Ba₅Ca (space group Cmmm, no. 65) was studied in DFT-r2SCAN, where its magnetic moment equals 0.13 μ_B/atom.
InSc₂Y (space group I4̄m2, no. 119) was studied in DFT-r2SCAN, where its magnetic moment equals 0.51 μ_B/atom.
Within r²SCAN+U, O₆VY₃ (space group R3̄, no. 148) is found to have a magnetic moment of 0.20 μ_B/atom.
Within DFT-r2SCAN, Ca₄Co₂N₄Sr (space group P4/ncc, no. 130) is found to have a magnetic moment of 0.00 μ_B/atom.
Cs₃F₇Nb (space group Cm, no. 8) was studied in DFT-r2SCAN, where its magnetic moment equals 0.09 μ_B/atom.
AgCl₆KTc (space group P3̄1c, no. 163) was studied in r²SCAN+rVV10, where its magnetic moment equals 0.00 μ_B/atom.
Within DFT-r2SCAN, CuRhYb (space group Imma, no. 74) is found to have a magnetic moment of 0.00 μ_B/atom.
Mn₂NRuZn (space group P4/mmm, no. 123) was studied in DFT-r2SCAN, where its magnetic moment equals 0.00 μ_B/atom.